First-principles data

[optB88-vdW//r2SCAN+rVV10] Cu(111) (clean surface), (cyclopentadienyl)tris(dimethylamido)hafnium adsorbed on a full inhibitor layer of benzenethiol (bound by PhSH → C6H5S* + ½ H2; 5.4 per nm²), 1.48 nm² cell (remark: not checked against measurements): molecular adsorption energy (negative if bound) = -0.90 eV
[HSE06-D3(BJ)//r2SCAN+rVV10] amorphous Si3N4 with 4.3 NH2 and 4.3 NH per nm², MoCl5 adsorbed, 1.16 nm² cell (remark: not checked against measurements; includes a surface proton's move; one patch of a glass that a learned potential made; the slab has a lower form): molecular adsorption energy (negative if bound) = -2.83 eV